r2SCAN meta-GGA run on MgPt5Ge (magnesium platinum germanide) (P4/mmm) finished: mean Bader basin volume V_Bader of Mg = 5.0 Å^3, mean Bader basin volume V_Bader of Pt = 19.0 Å^3, mean Bader basin volume V_Bader of Ge = 11.1 Å^3
r2SCAN meta-GGA run on PrEuCuS3 (praseodymium europium copper sulfide) (Pnma) finished: mean Bader basin volume V_Bader of Pr = 19.5 Å^3, mean Bader basin volume V_Bader of Eu = 19.3 Å^3, mean Bader basin volume V_Bader of Cu = 13.1 Å^3, mean Bader basin volume V_Bader of S = 25.7 Å^3